pristine Si(001)(2×1), band of the bend of GeH bonded to three Si (2 modes per cell) at the reacting site after the step PH3(g) → PH2* + H* (at the two atoms of one dimer (bare Si and bare Ge)), in-plane cell area of 2.4 nm²
functional: rev-vdW-DF2
remark: the product may have lower forms
intensity-weighted mean harmonic frequency: 544 cm-1

α-quartz silica, complex of substitutional boron on the silicon site and an oxygen monovacancy (B_Si–V_O), charge 0, C1 symmetry, local vibrational mode: the 2nd highest of 4
functional: RPBE at r²SCAN's lattice
remark: its lab check passed, but had no case like this
wave number within the harmonic approximation: 1298 cm-1